Calculated properties

r²SCAN run on Hg6SSe2Te3 (space group P3m1), neutral S-on-Se antisite (site 2 of 2), 36 atoms per supercell finished: calculated electronic gap between occupied and empty levels = 0.000 eV
revTPSS run on TaNb5AsP5 (space group Cm) finished: calculated electronic gap between occupied and empty levels = 0.000 eV